First-principles data

[PBEsol ΔSCF on HSE06 geometries] orthorhombic Hf0.5Zr0.5O2(100)/amorphous SiO2 stack, Zr atom (bonded to 6 O at 2.02 to 2.33 Å; 2.3 Å from the defect's centre; 1.5 Å into the orthorhombic Hf0.5Zr0.5O2 from the interface) at an O vacancy (charge 0; 0.4 Å into the orthorhombic Hf0.5Zr0.5O2 from the interface) in a stack (remark: atoms' shifts narrowly missed their lab check; one small model of the interface; the alloy is an ordered stand-in): Zr 3d CLS referenced to the mean line inside the orthorhombic Hf0.5Zr0.5O2 without the defect = 0.08 eV, Zr 3d shift, initial-state part, relative to the mean line inside the defect-free orthorhombic Hf0.5Zr0.5O2 = 0.20 eV, final-state contribution to the Zr 3d core-level shift relative to the average line inside defect-free orthorhombic Hf0.5Zr0.5O2 = -0.12 eV